Calculated properties

Calculations on the zirconium iodide ZrI$_{2}$ [P6$_{3}$/mmc] with r2SCAN+rVV10 yield a ΔH$_{f}$ of -1.0 eV atom⁻¹. In the lab, ZrI2 (phase not stated) shows a formation enthalpy of -259 kJ/mol (298 K).

Calculations on intermetallic Zr$_{3}$Ag [P6$_{3}$/mmc] with r2SCAN+rVV10 yield a ΔH$_{f}$ of 0.1 eV atom⁻¹.

Calculations on the dysprosium erbium lead boride Dy$_{3}$Er$_{3}$Pb$_{2}$B$_{2}$ [R$\bar{3}$m] with DFT (r2SCAN) yield a ΔH$_{f}$ of -0.6 eV atom⁻¹.

With DFT (r2SCAN), we obtain for the scandium technetium carbide Sc$_{2}$Tc$_{2}$C$_{3}$ [C2/m] a ΔH$_{f}$ of -0.5 eV atom⁻¹.

Calculations on the manganese beryllium boride MnBeB$_{3}$ [Pmn2$_{1}$] with DFT (r2SCAN) yield a ΔH$_{f}$ of -0.2 eV atom⁻¹.

Calculations on the copper aluminum silicide Cu$_{6}$AlSi [P$\bar{6}$m2] with DFT (r2SCAN) yield a ΔH$_{f}$ of -0.1 eV atom⁻¹.

Calculations on intermetallic MgBi$_{2}$ [R3m] (without spin polarization) with r2SCAN+rVV10 yield a ΔH$_{f}$ of -0.1 eV atom⁻¹.

Calculations on Mg6HfV2O10 [P21/m] with r2SCANh yield a ΔH$_{f}$ of -3.0 eV atom⁻¹.

With DFT (r2SCAN), we obtain for the hafnium tin oxide Hf$_{6}$Sn$_{2}$O [Fm$\bar{3}$m] a ΔH$_{f}$ of -0.7 eV atom⁻¹.

Calculations on the magnesium niobium oxide Mg$_{6}$NbO$_{8}$ [Cmmm] with DFT (r2SCAN) yield a ΔH$_{f}$ of -2.8 eV atom⁻¹.

With r2SCAN+rVV10, we obtain for the thallium vanadium oxide Tl$_{5}$VO$_{5}$ [P1] (without spin polarization) a ΔH$_{f}$ of -1.4 eV atom⁻¹.

With DFT (r2SCAN), we obtain for the barium gadolinium oxide BaGd$_{2}$O$_{4}$ [Pnma] a ΔH$_{f}$ of -3.5 eV atom⁻¹.

Calculations on RbBa$_{3}$Ca$_{12}$Nb$_{16}$O$_{48}$ [Pm] with DFT (r2SCAN) yield a ΔH$_{f}$ of -3.0 eV atom⁻¹.

Calculations on the copper magnesium indium telluride CuMg$_{2}$InTe$_{4}$ [I$\bar{4}$2m] with r2SCAN+rVV10 yield a ΔH$_{f}$ of -0.7 eV atom⁻¹.

Calculations on Ti$_{2}$B$_{2}$C [R$\bar{3}$m] with DFT (r2SCAN) yield a ΔH$_{f}$ of -1.1 eV atom⁻¹.

With r2SCAN+rVV10, we obtain for HgTe3 [Im-3m] a ΔH$_{f}$ of 0.0 eV atom⁻¹.